Relaxed structures from a DFT study of the reaction O-H* + O-Si(OH)3* → (O)2Si(OH)2* + H2O (condensation; following O-H* + SiCl4 → O-SiCl3* + HCl and then O-SiCl3* + H2O → O-SiCl2(OH)* + HCl and then O-SiCl2(OH)* + H2O → O-SiCl(OH)2* + HCl and then O-SiCl(OH)2* + H2O → O-Si(OH)3* + HCl; the grafted Si is bonded to one O of the surface) on hydroxylated α-Al2O3(0001), with 15.3 bridging OH per nm²

They can include metastable forms, forms that only their symmetry keeps from distorting, and reference structures, such as a clean host or a free molecule. Many lattices were held, and may come from another functional. Learned potentials proposed many of the starting structures, and made any amorphous part.

A slab (49 Al, 23 H, 87 O and 1 Si atoms), relaxed in r2SCAN+rVV10 with the first 35 atoms held:
160
Lattice="12.5758 0 0 -6.2879 10.891 0 0 0 22.5" pbc="T T F"
Al 0.001 0 6
Al 8.085 1.556 6
Al 3.594 3.112 6
Al -0.897 4.668 6
Al 7.187 6.224 6
Al 2.696 7.78 6
Al -1.796 9.335 6
O 11.002 0.59 6.137
O 1.299 1.069 6.137
O 3.871 1.453 6.137
O 6.511 2.146 6.137
O 9.383 2.625 6.137
O -0.621 3.009 6.137
O 2.019 3.702 6.137
O 4.892 4.181 6.137
O 7.464 4.565 6.137
O -2.472 5.258 6.137
O 0.401 5.737 6.137
O 2.972 6.121 6.137
O 5.612 6.814 6.137
O -4.091 7.293 6.137
O -1.519 7.677 6.137
O 1.121 8.369 6.137
O 3.994 8.848 6.137
O 6.565 9.233 6.137
O -3.37 9.925 6.137
O -0.498 10.404 6.137
O 2.074 10.788 6.137
Al 5.39 1.038 7.002
Al 0.899 2.594 7.002
Al 8.984 4.149 7.002
Al 4.492 5.705 7.002
Al 0.001 7.261 7.002
Al -4.49 8.817 7.002
Al 3.594 10.373 7.002
Al 2.695 0.52 7.279
Al 10.78 2.075 7.28
Al 6.287 3.629 7.278
Al 1.797 5.187 7.28
Al -2.692 6.742 7.279
Al 5.39 8.301 7.277
Al 0.9 9.853 7.279
O 4.279 0.064 8.282
O 6.788 0.557 8.276
O 9.597 0.932 8.279
O -0.215 1.622 8.275
O 2.297 2.113 8.274
O 5.106 2.487 8.278
O 7.863 3.182 8.289
O 10.374 3.672 8.275
O 0.615 4.045 8.277
O 3.381 4.731 8.274
O 5.89 5.226 8.276
O 8.693 5.598 8.283
O -1.116 6.288 8.279
O 1.398 6.784 8.276
O 4.212 7.155 8.275
O 6.973 7.85 8.278
O -3.09 8.34 8.276
O -0.278 8.709 8.28
O 2.476 9.401 8.281
O 4.993 9.896 8.274
O -4.77 10.269 8.276
Al 0.003 0.004 9.148
Al 7.181 6.229 9.137
Al 8.086 1.549 9.153
Al 3.591 3.105 9.156
Al -0.9 4.663 9.151
Al 2.698 7.779 9.157
Al -1.787 9.33 9.153
Al 5.383 1.026 9.606
Al 0.893 2.597 9.61
Al 8.975 4.152 9.612
Al 4.48 5.708 9.59
Al 0.004 7.256 9.609
Al -4.479 8.83 9.601
Al 3.59 10.374 9.611
O -0.642 3.23 10.439
O 2.966 6.336 10.442
O 6.576 9.471 10.447
O 8.362 0.119 10.469
O 11.187 0.481 10.463
O 1.117 0.969 10.463
O 3.877 1.682 10.467
O 6.69 2.021 10.459
O 9.182 2.522 10.466
O 2.21 3.586 10.456
O 4.706 4.085 10.459
O 7.441 4.802 10.492
O -2.295 5.149 10.464
O 0.21 5.635 10.467
O 5.809 6.709 10.455
O 8.319 7.191 10.451
O -1.514 7.902 10.458
O 1.308 8.234 10.489
O 3.806 8.742 10.451
O -3.175 9.816 10.466
O -0.671 10.291 10.469
Al 6.271 3.595 11.34
Al 5.406 8.337 11.349
Al 2.708 0.522 11.391
Al 10.772 2.076 11.387
Al 1.777 5.167 11.398
Al -2.667 6.743 11.388
Al 0.921 9.84 11.398
Al -0.013 0.043 11.721
Al 8.055 1.59 11.731
Al 3.555 3.155 11.741
Al -0.926 4.678 11.722
Al 7.228 6.295 11.692
Al 2.67 7.732 11.731
Al -1.801 9.353 11.721
H 5.089 5.806 12.336
O 0.586 4.176 12.529
O 4.306 7.316 12.494
O 6.946 0.436 12.612
O 9.589 1.114 12.572
O -0.433 1.555 12.619
O 2.461 1.987 12.615
H 0.291 2.209 12.645
O 5.113 2.71 12.568
O 7.607 3.146 12.596
O 10.502 3.557 12.591
H 8.36 3.762 12.641
O 3.161 4.664 12.599
O 5.886 5.255 12.602
O 8.697 5.763 12.571
O -1.325 6.202 12.623
O 6.791 7.793 12.594
O -2.932 8.22 12.6
H 7.537 8.418 12.638
O -0.258 8.858 12.569
O 2.294 9.277 12.634
O 5.141 9.79 12.586
O -4.764 10.439 12.563
O -2.204 10.871 12.627
H 4.84 0.591 12.654
H -0.567 6.807 12.693
H 3.059 9.881 12.652
O 1.782 6.532 12.767
H 2.86 1.709 13.444
H -1.693 3.306 13.438
H 4.318 7.566 13.436
H -2.557 7.94 13.44
H 5.497 9.491 13.428
H 7.328 0.173 13.454
H 9.785 1.353 13.478
H 5.274 2.968 13.479
H 0.781 4.361 13.468
H 8.859 6 13.485
H -0.104 9.105 13.482
H -4.605 10.702 13.47
H 5.563 5.093 13.564
Si 2.83 5.692 13.906
O 4.363 5.081 14.626
H 2.481 7.805 14.591
O 1.675 4.895 14.837
O 3.143 7.134 14.799
H 2.065 4.247 15.429
H 4.573 5.62 15.397

A slab (49 Al, 23 H, 87 O and 1 Si atoms), relaxed in r2SCAN+rVV10 with the first 35 atoms held:
160
Lattice="12.5758 0 0 -6.2879 10.891 0 0 0 22.5" pbc="T T F"
Al 0.001 0 6
Al 8.085 1.556 6
Al 3.594 3.112 6
Al -0.897 4.668 6
Al 7.187 6.224 6
Al 2.696 7.78 6
Al -1.796 9.335 6
O 11.002 0.59 6.137
O 1.299 1.069 6.137
O 3.871 1.453 6.137
O 6.511 2.146 6.137
O 9.383 2.625 6.137
O -0.621 3.009 6.137
O 2.019 3.702 6.137
O 4.892 4.181 6.137
O 7.464 4.565 6.137
O -2.472 5.258 6.137
O 0.401 5.737 6.137
O 2.972 6.121 6.137
O 5.612 6.814 6.137
O -4.091 7.293 6.137
O -1.519 7.677 6.137
O 1.121 8.369 6.137
O 3.994 8.848 6.137
O 6.565 9.233 6.137
O -3.37 9.925 6.137
O -0.498 10.404 6.137
O 2.074 10.788 6.137
Al 5.39 1.038 7.002
Al 0.899 2.594 7.002
Al 8.984 4.149 7.002
Al 4.492 5.705 7.002
Al 0.001 7.261 7.002
Al -4.49 8.817 7.002
Al 3.594 10.373 7.002
Al 2.696 0.52 7.28
Al 10.779 2.074 7.279
Al 6.288 3.63 7.279
Al 1.798 5.187 7.279
Al -2.695 6.742 7.278
Al 5.391 8.299 7.277
Al 0.899 9.855 7.279
O 4.278 0.067 8.283
O 6.788 0.558 8.278
O 9.597 0.93 8.279
O -0.215 1.622 8.276
O 2.296 2.116 8.281
O 5.107 2.488 8.281
O 7.866 3.178 8.281
O 10.376 3.67 8.272
O 0.617 4.045 8.279
O 3.378 4.73 8.281
O 5.888 5.224 8.276
O 8.697 5.599 8.277
O -1.115 6.29 8.276
O 1.397 6.784 8.277
O 4.207 7.154 8.273
O 6.974 7.848 8.275
O -3.09 8.34 8.276
O -0.279 8.711 8.281
O 2.475 9.401 8.28
O 4.991 9.894 8.274
O -4.77 10.27 8.275
Al 0.003 0.001 9.146
Al -0.903 4.664 9.145
Al 7.186 6.224 9.148
Al 2.697 7.779 9.148
Al 8.084 1.553 9.154
Al 3.597 3.106 9.161
Al -1.792 9.335 9.152
Al 5.389 1.036 9.613
Al 0.893 2.596 9.608
Al 8.974 4.148 9.609
Al 4.487 5.704 9.594
Al -0.005 7.263 9.605
Al -4.483 8.82 9.603
Al 3.589 10.374 9.608
O -0.638 3.231 10.44
O 2.963 6.334 10.449
O 5.804 6.71 10.439
O 6.573 9.468 10.446
O 8.361 0.113 10.469
O 11.189 0.477 10.462
O 1.116 0.971 10.465
O 3.874 1.683 10.47
O 6.693 2.031 10.467
O 9.19 2.515 10.459
O 2.208 3.588 10.476
O 4.696 4.082 10.474
O 7.457 4.79 10.467
O -2.292 5.148 10.457
O 0.206 5.639 10.458
O 8.305 7.187 10.458
O -1.52 7.902 10.46
O 1.305 8.237 10.489
O 3.803 8.741 10.451
O -3.179 9.816 10.464
O -0.676 10.294 10.471
Al 5.412 8.316 11.344
Al 2.704 0.524 11.384
Al 10.774 2.072 11.382
Al 6.286 3.629 11.394
Al 1.768 5.172 11.361
Al -2.689 6.742 11.386
Al 0.912 9.841 11.397
Al -0.017 0.034 11.718
Al 8.059 1.582 11.724
Al 3.569 3.155 11.75
Al -0.938 4.682 11.71
Al 7.187 6.246 11.717
Al 2.678 7.752 11.714
Al -1.81 9.35 11.72
H 5.136 5.57 12.352
O 0.585 4.193 12.523
O 4.288 7.318 12.501
O 6.95 0.427 12.613
H 4.837 0.595 12.645
O 9.598 1.098 12.565
O -0.429 1.55 12.619
O 2.47 1.996 12.637
H 0.304 2.19 12.643
O 5.113 2.671 12.577
O 7.637 3.108 12.614
O 10.51 3.552 12.594
O 3.179 4.682 12.643
O 5.986 5.152 12.592
O 8.707 5.758 12.556
O -1.327 6.204 12.618
O 6.781 7.778 12.598
O -2.941 8.222 12.602
H 7.543 8.383 12.626
O -0.266 8.857 12.571
O 2.291 9.273 12.648
O 5.148 9.778 12.592
O -4.762 10.441 12.554
O -2.208 10.873 12.627
H 8.378 3.735 12.67
O 1.737 6.552 12.742
H -0.58 6.824 12.672
H 3.05 9.886 12.66
H 2.921 1.657 13.417
H -1.674 3.291 13.432
H 4.378 7.615 13.414
H -2.568 7.932 13.439
H 5.545 9.476 13.414
H 7.341 0.166 13.451
H 9.779 1.359 13.469
H 5.354 2.92 13.471
H 0.718 4.425 13.457
H 8.86 5.962 13.479
H -0.123 9.127 13.48
H -4.596 10.674 13.467
Si 2.725 5.733 13.854
H 5.19 5.061 14.029
H 2.57 7.827 14.563
O 4.456 5.062 14.723
O 3.123 7.074 14.812
O 1.727 4.865 14.873
H 2.053 3.979 15.048
H 4.691 5.722 15.389

A slab (49 Al, 23 H, 87 O and 1 Si atoms), relaxed in r2SCAN+rVV10 with the first 35 atoms held:
160
Lattice="12.5758 0 0 -6.2879 10.891 0 0 0 22.5" pbc="T T F"
Al 0.001 0 6
Al 8.085 1.556 6
Al 3.594 3.112 6
Al -0.897 4.668 6
Al 7.187 6.224 6
Al 2.696 7.78 6
Al -1.796 9.335 6
O 11.002 0.59 6.137
O 1.299 1.069 6.137
O 3.871 1.453 6.137
O 6.511 2.146 6.137
O 9.383 2.625 6.137
O -0.621 3.009 6.137
O 2.019 3.702 6.137
O 4.892 4.181 6.137
O 7.464 4.565 6.137
O -2.472 5.258 6.137
O 0.401 5.737 6.137
O 2.972 6.121 6.137
O 5.612 6.814 6.137
O -4.091 7.293 6.137
O -1.519 7.677 6.137
O 1.121 8.369 6.137
O 3.994 8.848 6.137
O 6.565 9.233 6.137
O -3.37 9.925 6.137
O -0.498 10.404 6.137
O 2.074 10.788 6.137
Al 5.39 1.038 7.002
Al 0.899 2.594 7.002
Al 8.984 4.149 7.002
Al 4.492 5.705 7.002
Al 0.001 7.261 7.002
Al -4.49 8.817 7.002
Al 3.594 10.373 7.002
Al 2.696 0.52 7.28
Al 10.779 2.074 7.279
Al 6.288 3.63 7.279
Al 1.798 5.187 7.279
Al -2.695 6.742 7.278
Al 5.391 8.299 7.277
Al 0.899 9.855 7.279
O 4.278 0.067 8.283
O 6.788 0.558 8.278
O 9.597 0.93 8.278
O -0.215 1.622 8.276
O 2.296 2.116 8.281
O 5.107 2.488 8.28
O 7.866 3.178 8.28
O 10.376 3.67 8.271
O 0.617 4.045 8.279
O 3.377 4.731 8.28
O 5.888 5.225 8.275
O 8.697 5.599 8.276
O -1.115 6.291 8.276
O 1.397 6.785 8.277
O 4.207 7.154 8.274
O 6.974 7.848 8.276
O -3.091 8.341 8.277
O -0.28 8.711 8.282
O 2.475 9.4 8.281
O 4.991 9.894 8.275
O -4.771 10.27 8.276
Al 0.002 0.001 9.147
Al -0.903 4.665 9.143
Al 7.186 6.224 9.147
Al 8.084 1.553 9.153
Al 3.597 3.106 9.16
Al 2.697 7.779 9.15
Al -1.792 9.335 9.153
Al 5.389 1.036 9.613
Al 0.892 2.596 9.608
Al 8.974 4.148 9.608
Al 4.487 5.705 9.594
Al -0.005 7.263 9.605
Al -4.484 8.821 9.603
Al 3.589 10.373 9.609
O -0.638 3.231 10.44
O 5.803 6.712 10.441
O 6.575 9.469 10.449
O 8.36 0.113 10.469
O 11.188 0.477 10.461
O 1.116 0.973 10.467
O 3.873 1.683 10.47
O 6.693 2.031 10.466
O 9.19 2.515 10.458
O 2.207 3.586 10.477
O 4.697 4.081 10.471
O 7.457 4.791 10.465
O -2.293 5.148 10.455
O 0.207 5.638 10.457
O 2.964 6.334 10.45
O 8.305 7.187 10.457
O -1.521 7.902 10.459
O 1.305 8.235 10.49
O 3.803 8.741 10.454
O -3.181 9.817 10.467
O -0.676 10.294 10.47
Al 5.41 8.317 11.348
Al 2.703 0.524 11.386
Al 10.771 2.072 11.382
Al 6.288 3.63 11.392
Al 1.769 5.171 11.362
Al -2.69 6.742 11.386
Al 0.912 9.839 11.397
Al -0.017 0.035 11.718
Al 8.057 1.581 11.723
Al 3.572 3.153 11.747
Al -0.941 4.681 11.706
Al 7.189 6.249 11.716
Al 2.676 7.749 11.72
Al -1.81 9.35 11.72
H 5.137 5.57 12.346
O 0.58 4.193 12.526
O 4.286 7.32 12.51
O 6.948 0.427 12.612
H 4.844 0.591 12.641
O 9.596 1.098 12.564
O -0.433 1.551 12.618
O 2.48 1.997 12.649
H 0.296 2.198 12.643
O 5.117 2.673 12.575
O 7.638 3.109 12.612
O 10.506 3.553 12.59
O 3.183 4.678 12.634
O 5.988 5.155 12.587
O 8.707 5.759 12.555
O -1.327 6.203 12.617
O 6.781 7.779 12.6
O -2.943 8.223 12.6
H 7.542 8.385 12.633
O -0.267 8.855 12.571
O 2.287 9.273 12.648
O 5.147 9.78 12.593
O -4.765 10.452 12.567
O -2.205 10.874 12.627
H 8.382 3.734 12.667
O 1.74 6.542 12.746
H -0.582 6.825 12.67
H 3.047 9.884 12.662
H 2.958 1.646 13.408
H -1.682 3.294 13.431
H 4.375 7.621 13.422
H -2.577 7.938 13.442
H 5.546 9.48 13.416
H 7.337 0.167 13.451
H 9.779 1.356 13.468
H 5.351 2.929 13.469
H 0.692 4.458 13.453
H 8.861 5.96 13.478
H -0.124 9.127 13.48
H -4.62 10.738 13.47
Si 2.732 5.714 13.859
H 5.209 5.077 14.018
H 2.537 7.799 14.585
O 4.468 5.067 14.706
O 3.097 7.051 14.832
H 2.014 3.881 14.873
O 1.763 4.811 14.875
H 4.694 5.709 15.392

A slab (49 Al, 23 H, 87 O and 1 Si atoms), relaxed in r2SCAN+rVV10 with the first 35 atoms held:
160
Lattice="12.5758 0 0 -6.2879 10.891 0 0 0 22.5" pbc="T T F"
Al 0.001 0 6
Al 8.085 1.556 6
Al 3.594 3.112 6
Al -0.897 4.668 6
Al 7.187 6.224 6
Al 2.696 7.78 6
Al -1.796 9.335 6
O 11.002 0.59 6.137
O 1.299 1.069 6.137
O 3.871 1.453 6.137
O 6.511 2.146 6.137
O 9.383 2.625 6.137
O -0.621 3.009 6.137
O 2.019 3.702 6.137
O 4.892 4.181 6.137
O 7.464 4.565 6.137
O -2.472 5.258 6.137
O 0.401 5.737 6.137
O 2.972 6.121 6.137
O 5.612 6.814 6.137
O -4.091 7.293 6.137
O -1.519 7.677 6.137
O 1.121 8.369 6.137
O 3.994 8.848 6.137
O 6.565 9.233 6.137
O -3.37 9.925 6.137
O -0.498 10.404 6.137
O 2.074 10.788 6.137
Al 5.39 1.038 7.002
Al 0.899 2.594 7.002
Al 8.984 4.149 7.002
Al 4.492 5.705 7.002
Al 0.001 7.261 7.002
Al -4.49 8.817 7.002
Al 3.594 10.373 7.002
Al 2.696 0.519 7.28
Al 10.778 2.074 7.277
Al 6.289 3.63 7.28
Al 1.799 5.187 7.278
Al -2.696 6.743 7.277
Al 5.391 8.298 7.279
Al 0.899 9.856 7.279
O 4.278 0.068 8.281
O 6.788 0.559 8.277
O 9.597 0.929 8.276
O -0.214 1.621 8.275
O 2.296 2.118 8.282
O 5.108 2.49 8.281
O 7.868 3.177 8.277
O 10.377 3.67 8.267
O 0.618 4.046 8.28
O 3.375 4.732 8.288
O 5.885 5.223 8.276
O 8.698 5.6 8.273
O -1.114 6.292 8.274
O 1.4 6.784 8.282
O 4.202 7.151 8.281
O 6.974 7.847 8.273
O -3.089 8.341 8.274
O -0.278 8.711 8.283
O 2.475 9.4 8.282
O 4.99 9.892 8.274
O -4.77 10.27 8.274
Al -0.909 4.664 9.134
Al 7.186 6.222 9.148
Al -6.285 10.888 9.146
Al 8.085 1.555 9.153
Al 3.601 3.106 9.16
Al 2.696 7.782 9.156
Al -1.793 9.338 9.153
Al 5.394 1.038 9.616
Al 0.89 2.589 9.603
Al 8.97 4.148 9.607
Al 4.494 5.702 9.609
Al -0.006 7.273 9.601
Al -4.483 8.819 9.602
Al 3.589 10.373 9.608
O -0.638 3.233 10.433
O -2.291 5.151 10.449
O 5.806 6.714 10.435
O 6.573 9.467 10.444
O 8.361 0.116 10.462
O 11.189 0.476 10.459
O 1.115 0.969 10.463
O 3.871 1.679 10.466
O 6.693 2.036 10.467
O 9.196 2.516 10.453
O 2.21 3.584 10.481
O 4.686 4.083 10.489
O 7.459 4.789 10.456
O 0.205 5.646 10.451
O 2.96 6.323 10.485
O 8.306 7.189 10.452
O -1.519 7.904 10.459
O 1.311 8.23 10.497
O 3.805 8.735 10.453
O -3.178 9.815 10.463
O -0.674 10.293 10.468
Al 1.756 5.161 11.302
Al 2.702 0.515 11.384
Al 10.775 2.071 11.377
Al 6.286 3.633 11.423
Al -2.694 6.749 11.384
Al 5.416 8.311 11.351
Al 0.915 9.846 11.399
Al 12.558 0.028 11.715
Al 8.059 1.582 11.72
Al -0.951 4.688 11.695
Al 7.185 6.244 11.712
Al 2.697 7.781 11.739
Al -1.803 9.356 11.723
Al 3.587 3.124 11.75
O 0.593 4.214 12.49
O 8.719 5.765 12.543
O 4.287 7.325 12.514
O 6.94 0.434 12.598
O 9.603 1.099 12.558
O -0.424 1.55 12.614
O 2.455 1.987 12.624
H 0.329 2.166 12.622
O 5.113 2.672 12.594
O 7.663 3.104 12.61
O 10.519 3.554 12.59
O 6.067 5.13 12.597
H 5.173 5.506 12.607
O -1.322 6.208 12.611
O 6.784 7.78 12.593
O -2.939 8.229 12.598
H 7.544 8.386 12.623
O -0.261 8.852 12.569
O 2.288 9.302 12.63
O 5.148 9.781 12.589
O -4.764 10.437 12.555
O -2.209 10.877 12.624
H 4.827 0.611 12.655
H 8.404 3.731 12.653
O 3.189 4.612 12.741
H -0.591 6.846 12.659
H 3.04 9.921 12.658
O 1.739 6.598 12.8
H 2.889 1.673 13.424
H -1.683 3.287 13.433
H 0.648 4.355 13.446
H 4.461 7.53 13.436
H -2.581 7.939 13.442
H 5.54 9.476 13.412
H 7.29 0.202 13.462
H 9.762 1.362 13.466
H 5.265 2.964 13.509
H 8.852 5.955 13.472
H -0.093 9.107 13.477
H -4.598 10.685 13.465
Si 2.574 5.637 13.807
H 6.231 4.373 14.295
O 3.709 6.273 14.836
O 1.477 4.981 14.875
O 5.764 4 15.07
H 5.112 4.694 15.237
H 1.821 4.286 15.444
H 3.341 6.516 15.691

A slab (49 Al, 21 H, 86 O and 1 Si atoms), relaxed in r2SCAN+rVV10 with the first 35 atoms held:
157
Lattice="12.5758 0 0 -6.2879 10.891 0 0 0 22.5" pbc="T T F"
Al 0.001 0 6
Al 8.085 1.556 6
Al 3.594 3.112 6
Al -0.897 4.668 6
Al 7.187 6.224 6
Al 2.696 7.78 6
Al -1.796 9.335 6
O 11.002 0.59 6.137
O 1.299 1.069 6.137
O 3.871 1.453 6.137
O 6.511 2.146 6.137
O 9.383 2.625 6.137
O -0.621 3.009 6.137
O 2.019 3.702 6.137
O 4.892 4.181 6.137
O 7.464 4.565 6.137
O -2.472 5.258 6.137
O 0.401 5.737 6.137
O 2.972 6.121 6.137
O 5.612 6.814 6.137
O -4.091 7.293 6.137
O -1.519 7.677 6.137
O 1.121 8.369 6.137
O 3.994 8.848 6.137
O 6.565 9.233 6.137
O -3.37 9.925 6.137
O -0.498 10.404 6.137
O 2.074 10.788 6.137
Al 5.39 1.038 7.002
Al 0.899 2.594 7.002
Al 8.984 4.149 7.002
Al 4.492 5.705 7.002
Al 0.001 7.261 7.002
Al -4.49 8.817 7.002
Al 3.594 10.373 7.002
Al 2.696 0.518 7.28
Al 10.777 2.073 7.277
Al 6.29 3.631 7.28
Al 1.798 5.189 7.277
Al -2.696 6.743 7.278
Al 5.392 8.297 7.278
Al 0.899 9.856 7.279
O 4.275 0.072 8.286
O 6.785 0.559 8.277
O 9.598 0.93 8.276
O -0.214 1.621 8.277
O 2.295 2.117 8.286
O 5.105 2.488 8.284
O 7.869 3.175 8.277
O 10.382 3.668 8.272
O 0.616 4.045 8.282
O 3.375 4.731 8.281
O 5.889 5.221 8.275
O 8.702 5.597 8.275
O -1.115 6.293 8.275
O 1.398 6.785 8.277
O 4.207 7.153 8.273
O 6.977 7.845 8.273
O -3.089 8.342 8.275
O -0.281 8.714 8.282
O 2.475 9.401 8.278
O 4.99 9.893 8.272
O -4.771 10.27 8.276
Al -0.907 4.668 9.141
Al 6.288 10.885 9.144
Al 8.084 1.553 9.153
Al 3.6 3.112 9.157
Al 7.193 6.22 9.154
Al 2.698 7.782 9.152
Al -1.796 9.338 9.156
Al 5.389 1.041 9.619
Al 0.891 2.586 9.597
Al 8.977 4.144 9.611
Al 4.503 5.707 9.602
Al -0.008 7.279 9.602
Al -4.485 8.809 9.604
Al 3.586 10.37 9.607
O 0.204 5.648 10.448
O 2.97 6.337 10.449
O 5.814 6.707 10.429
O 3.806 8.735 10.446
O 6.567 9.456 10.442
O 8.356 0.118 10.458
O 11.187 0.471 10.461
O 1.105 0.966 10.471
O 3.862 1.689 10.485
O 6.688 2.037 10.47
O 9.201 2.512 10.457
O -0.622 3.22 10.457
O 2.2 3.598 10.477
O 4.685 4.083 10.478
O 7.465 4.782 10.457
O -2.28 5.138 10.458
O 8.312 7.182 10.457
O -1.521 7.905 10.462
O 1.309 8.237 10.486
O -3.183 9.815 10.463
O -0.683 10.297 10.471
Al 1.778 5.214 11.283
Al 2.69 0.516 11.376
Al 10.778 2.061 11.385
Al 6.289 3.638 11.421
Al -2.686 6.739 11.39
Al 5.41 8.286 11.358
Al 0.911 9.846 11.397
Al 8.059 1.578 11.72
Al 3.586 3.159 11.739
Al -0.923 4.673 11.707
Al 7.177 6.222 11.728
Al 2.7 7.788 11.738
Al -1.812 9.364 11.729
Al 6.25 10.867 11.711
O 8.727 5.755 12.546
O 4.282 7.316 12.493
O -4.765 10.445 12.542
O 4.048 0.007 12.623
O 6.935 0.435 12.597
O 9.604 1.093 12.556
O 2.371 2.049 12.605
O 5.092 2.678 12.612
O 7.654 3.088 12.612
H 1.043 3.409 12.598
O -2.019 3.535 12.603
O 0.639 4.287 12.557
O 6.058 5.104 12.596
H 5.166 5.479 12.644
O -1.301 6.197 12.611
O 6.787 7.766 12.593
O -2.935 8.224 12.608
H 7.558 8.358 12.611
O -0.27 8.865 12.569
O 2.28 9.308 12.622
O 5.13 9.748 12.582
H 4.798 0.627 12.673
O -0.452 1.469 12.661
H 8.372 3.737 12.683
O 3.16 4.628 12.716
O 1.718 6.596 12.728
H -0.567 6.831 12.658
H 3.036 9.92 12.657
H 0.403 1.904 12.754
H -1.647 3.27 13.448
H 4.421 7.424 13.44
H -2.567 7.932 13.447
H 5.475 9.441 13.425
H 7.295 0.184 13.452
H 9.768 1.336 13.468
H 2.724 1.787 13.462
H 5.306 3.089 13.455
H 8.841 5.94 13.478
H -0.082 9.092 13.481
H -4.554 10.545 13.469
Si 2.477 5.618 13.809
H 0.719 4.622 14.548
O 3.601 6.352 14.769
O 1.51 4.982 14.966
H 3.377 6.283 15.701

A slab (49 Al, 21 H, 86 O and 1 Si atoms), relaxed in r2SCAN+rVV10 with the first 35 atoms held:
157
Lattice="12.5758 0 0 -6.2879 10.891 0 0 0 22.5" pbc="T T F"
Al 0.001 0 6
Al 8.085 1.556 6
Al 3.594 3.112 6
Al -0.897 4.668 6
Al 7.187 6.224 6
Al 2.696 7.78 6
Al -1.796 9.335 6
O 11.002 0.59 6.137
O 1.299 1.069 6.137
O 3.871 1.453 6.137
O 6.511 2.146 6.137
O 9.383 2.625 6.137
O -0.621 3.009 6.137
O 2.019 3.702 6.137
O 4.892 4.181 6.137
O 7.464 4.565 6.137
O -2.472 5.258 6.137
O 0.401 5.737 6.137
O 2.972 6.121 6.137
O 5.612 6.814 6.137
O -4.091 7.293 6.137
O -1.519 7.677 6.137
O 1.121 8.369 6.137
O 3.994 8.848 6.137
O 6.565 9.233 6.137
O -3.37 9.925 6.137
O -0.498 10.404 6.137
O 2.074 10.788 6.137
Al 5.39 1.038 7.002
Al 0.899 2.594 7.002
Al 8.984 4.149 7.002
Al 4.492 5.705 7.002
Al 0.001 7.261 7.002
Al -4.49 8.817 7.002
Al 3.594 10.373 7.002
Al 2.696 0.52 7.28
Al 10.779 2.073 7.278
Al 6.288 3.63 7.279
Al 1.799 5.187 7.279
Al -2.695 6.743 7.277
Al 5.39 8.3 7.279
Al 0.9 9.855 7.279
O 4.279 0.069 8.282
O 6.788 0.56 8.278
O 9.597 0.931 8.277
O -0.214 1.621 8.275
O 2.296 2.116 8.281
O 5.108 2.49 8.282
O 7.866 3.178 8.28
O 10.375 3.67 8.269
O 0.617 4.045 8.279
O 3.378 4.73 8.284
O 5.887 5.223 8.277
O 8.697 5.599 8.273
O -1.114 6.29 8.275
O 1.399 6.782 8.28
O 4.205 7.15 8.28
O 6.973 7.849 8.273
O -3.089 8.342 8.274
O -0.277 8.711 8.281
O 2.475 9.4 8.28
O 4.991 9.894 8.273
O -4.771 10.27 8.275
Al 0.002 -0.001 9.149
Al -0.905 4.662 9.138
Al 7.186 6.226 9.141
Al 8.086 1.553 9.154
Al 3.598 3.105 9.161
Al 2.696 7.78 9.157
Al -1.79 9.337 9.152
Al 5.391 1.037 9.616
Al 0.89 2.589 9.607
Al 8.972 4.149 9.605
Al 4.491 5.703 9.605
Al -0.001 7.266 9.603
Al -4.482 8.826 9.601
Al 3.59 10.371 9.608
O -0.644 3.23 10.432
O 5.807 6.71 10.445
O 8.313 7.191 10.445
O 3.805 8.734 10.449
O 6.574 9.468 10.445
O 8.36 0.118 10.461
O 11.188 0.476 10.458
O 1.114 0.968 10.465
O 3.874 1.684 10.471
O 6.691 2.038 10.473
O 9.188 2.519 10.46
O 2.208 3.588 10.474
O 4.691 4.085 10.488
O 7.458 4.795 10.461
O -2.295 5.15 10.451
O 0.202 5.638 10.456
O 2.959 6.315 10.471
O -1.515 7.904 10.456
O 1.313 8.226 10.489
O -3.175 9.817 10.464
O -0.67 10.294 10.468
Al 1.754 5.161 11.329
Al 2.704 0.52 11.391
Al 10.772 2.068 11.376
Al 6.286 3.643 11.397
Al -2.685 6.751 11.377
Al 5.412 8.324 11.363
Al 0.925 9.836 11.394
Al 12.557 0.026 11.725
Al 8.054 1.58 11.725
Al -0.955 4.682 11.7
Al 7.198 6.265 11.697
Al 2.706 7.756 11.739
Al -1.799 9.358 11.72
Al 3.573 3.146 11.752
O 0.574 4.196 12.503
H 4.641 6.43 12.508
O 4.304 7.348 12.545
O 6.951 0.424 12.614
O 9.599 1.101 12.557
O -0.431 1.549 12.615
O 2.446 1.993 12.605
H 0.32 2.169 12.624
O 5.117 2.679 12.582
O 7.646 3.111 12.624
O 10.505 3.552 12.591
O 6.016 5.176 12.572
O 8.718 5.771 12.553
O -1.325 6.207 12.612
O 6.803 7.789 12.585
O -2.931 8.228 12.598
H 7.557 8.404 12.613
O -0.257 8.853 12.565
O 2.3 9.286 12.618
O 5.13 9.781 12.574
H 3.064 9.89 12.649
O -4.763 10.438 12.557
O -2.208 10.874 12.628
H 4.831 0.601 12.656
H 8.404 3.722 12.657
O 3.145 4.619 12.719
H -0.581 6.831 12.658
O 1.724 6.575 12.766
H 7.353 0.15 13.444
H -1.686 3.278 13.428
H -2.553 7.943 13.434
H 5.432 9.422 13.413
H 9.785 1.334 13.467
H 2.798 1.724 13.457
H 5.304 2.91 13.493
H 0.634 4.282 13.464
H 6.28 4.965 13.471
H 8.879 6.027 13.461
H -0.087 9.11 13.473
H -4.599 10.659 13.474
Si 2.555 5.636 13.829
H 4.101 7.033 14.363
O 1.566 4.816 14.868
O 3.573 6.379 14.856
H 1.55 5.168 15.761
